First-principles data

rhombohedral NaVO3 (R3c, No. 161) by r2SCAN+rVV10 => shear modulus 26 GPa, Young's modulus 73 GPa
triclinic Be11Si7O22N2 (P1, No. 1) by r2SCAN meta-GGA => shear modulus 104 GPa, Young's modulus 265 GPa
PtGa2Te2 (R-3m) by r2SCAN meta-GGA => shear modulus 14 GPa, Young's modulus 37 GPa
cubic Nb4Ni8Zn3Al (Pm-3m, No. 221) by r2SCAN meta-GGA => shear modulus 53 GPa, Young's modulus 146 GPa